First-principles data

SiGe (F-43m) with Be on 1.56% of the Si sites (3.7×10²⁰ cm⁻³), ordered alloy, periodic array of neutral dopants, at the undoped r2SCAN lattice, no spin-orbit coupling by r²SCAN (remark: not checked against measurements) -> VBM position above EF 0.270 eV, Fermi level position below the conduction band minimum 0.976 eV
aqueous conversion of [Mn(C2H7O7P2)(H2O)4]⁺ (octahedral, sextet, ligand bound by 2 phosphoryl O, protonated at alcohol O and phosphoryl O ×3) to [Mn(C2H7O7P2)(H2O)5]⁺ (octahedral, sextet, ligand bound by 1 phosphoryl O, protonated at alcohol O and phosphoryl O ×3), balanced by liquid water; ligand, in any protonation state: 1-hydroxyethane-1,1-diphosphonate by PBE0-D3(BJ)/SMD//B3LYP-D4 with no outer waters (remark: not checked against measurements) -> standard Gibbs free energy change at 25 °C 10.4 kJ mol⁻¹
Ge, S_Ge defect, in its lowest form at each charge by HSE06 -> (+1/0) charge transition level above the VBM at -1.5% hydrostatic volume change 0.457 eV, (+1/0) charge transition level above the VBM at +1.5% hydrostatic volume change 0.494 eV, (+1/0) transition level above the valence band maximum under -2% biaxial (001) in-plane strain, for the lowest-energy orientation 0.333 eV, (+1/0) transition level above the valence band maximum under +2% biaxial (001) in-plane strain, for the lowest-energy orientation 0.321 eV, Fermi level above EV at which the stable charge state changes between +1 and 0, for the lowest-energy defect orientation at -1% strain under uniaxial stress along [110] 0.364 eV, Fermi level above EV at which the stable charge state changes between +1 and 0, for the lowest-energy defect orientation at +1% strain under uniaxial stress along [110] 0.404 eV
ZrSiO4 (I41/amd, #141), La_Zr–La_Zr, charge -1, spin 1/2, about Cs symmetry, nucleus: La with 8 O at 2.29 to 2.53 Å, part of the defect, 2.41 Å from the atom with the most spin by r2SCAN on HSE06 geometries -> local spin population from Voronoi analysis 0.014 electrons